Calculated properties

compound & system & method & shortest distance from the molecule's Ge to the surface's H [angstrom] \\
\hline
H-capped silicon (100)-(2×1) surface, one H on each atom of the dimers & GeH4 adsorbed, lateral cell area: 1.18 nm² & r2SCAN+rVV10 & 3.04 \\